Within WC, the (11-20) surface plane of trigonal Ga2Pd2ScY (No. 164) (slab thickness = 8.8 Å) is found to have an average DOS within approximately ±0.2 eV of the Fermi level of 0.836 states/eV per atom.